DFT results

gaseous Ta(NtBu)(NMe2)3, name: (tert-butylimido)tris(dimethylamido)tantalum | ωB97X-D3(BJ) | zero-point energy E_ZP 10.183 eV
Ir, substitutional Sn | r²SCAN (remark: the same calculation in PBEsol missed its lab check) | defect relaxation volume 4.8 Å^3 | dE_f/dε for biaxial strain in the (111) plane, tension positive -169 meV/% | strain coefficient of the formation energy for uniaxial stress along [100], tension positive -50 meV/%
clean Cu(111), reaction PhCOOH → C7H5O2* + H* (by O-H scission; PhCOOH = benzoic acid), 10 Pa gas pressure, 0.88 nm² cell | transition-state theory on rev-vdW-DF2//r²SCAN+rVV10 (remark: this method missed its lab check on sticking probabilities; assumes that the H is carried off) | common logarithm of the net per-site reaction rate in s⁻¹ at 150 °C, competition from other reactions ignored -0.2 | common logarithm of the net per-site reaction rate in s⁻¹ at 250 °C, competition from other reactions ignored -0.3 | common logarithm of the net per-site reaction rate in s⁻¹ at 350 °C, competition from other reactions ignored -0.3 | common logarithm of the net per-site reaction rate in s⁻¹ at 450 °C, competition from other reactions ignored -0.2
aqueous-phase oxidation by peroxyacetic acid of the Si-Si bond in silicon modeled as a Si(SiH3)(OH)2-SiH3 cluster, 3 extra explicit H2O, [etchant] = 1 M, multistep oxidation pathway | LC-ωPBE-D3(BJ)/SMD//B3LYP-D4 (remark: this method missed its lab check) | ΔG of the reactant complex vs. separated reactants (25 °C) 12.6 kJ mol⁻¹ | relative Gibbs free energy of TS1 (Si-O bond forming and 3 H transfers, 25 °C, separated reactants set to zero) 74.8 kJ mol⁻¹ | Gibbs energy of the addition intermediate at 25 °C measured from the isolated reactants 51.5 kJ mol⁻¹ | Gibbs energy of the second transition state relative to the separated reactants (2 Si-O bonds form, Si-Si breaks and O-O breaks, 25 °C) 94.9 kJ/mol | G(product complex) − G(separated reactants) at 25 °C -528.2 kJ mol⁻¹
Rh(CH2CHCH2)3* → Rh(CH2CHCH2)2(CH2CHCH)* + H* on Rh(211) | rev-vdW-DF2 (remark: this method missed its lab check; it probably has a faster way to split) | E_TS − E_IS, with the adsorbed reactant as initial state 0.48 eV | transition-state energy referenced to the vapor-phase reactant -3.81 eV
Si, interstitial C next to substitutional Sn, charge -1, spin 1/2, about Cs symmetry, nucleus: Si with 3 Si at 2.34 to 2.37 Å and 1 Sn at 2.63 Å, 5.78 Å from the atom with the most spin | HSE06 (remark: probably depends on the cell's size; the isotropic part lacks core polarization) | Fermi-contact hyperfine coupling a for silicon-29 -91.8 MHz | anisotropic HF interaction constant b for ²⁹Si (defined by A∥ = a + 2b) -6.08 MHz
freestanding (111)-oriented Hf0.5Zr0.5O2 thin film 5 cation layers thick, cut from the ferroelectric orthorhombic Pca2_1 phase, P_s along c, interleaved Hf and Zr atomic layers, H⁺(ads) on the negative surface and NH2⁻(ads) on the positive, 1 each per 45 Å² cell | r²SCAN+rVV10 (remark: not checked against measurements) | longitudinal surface stress along the 7.14 Å edge of the surface cell (negative if compressive) 5.32 N/m | tension-positive surface stress at right angles to the cell's 7.14 Å side 2.62 N/m | magnitude of the surface shear stress along the 7.14 Å cell edge 0.10 N/m
pair of neutral P and Rh atoms in vacuum, lowest electronic state found, relative to the separated-atom limit | scalar-relativistic CCSD(T) (remark: not checked against measurements) | interaction energy at a separation of 0.5 Å 1247.2 eV | interaction energy at a separation of 0.6 Å 713.1 eV | interaction energy at a separation of 0.7 Å 433.0 eV | interaction energy at a separation of 0.8 Å 269.3 eV | interaction energy at a separation of 0.9 Å 164.2 eV | interaction energy at a separation of 1 Å 98.26 eV